First-principles data

gaseous B(O)H, name: hydridooxoboron; binary-encounter-Bethe (BEB) theory on G0W0 levels//ωB97X-D3(BJ) (remark: not checked against measurements); electron-impact TICS at 15 eV 0.127 Å²; electron-impact TICS at 20 eV 0.834 Å²; electron-impact TICS at 30 eV 2.01 Å²; electron-impact TICS at 50 eV 3.11 Å²; electron-impact TICS at 70 eV 3.45 Å²; electron-impact TICS at 100 eV 3.49 Å²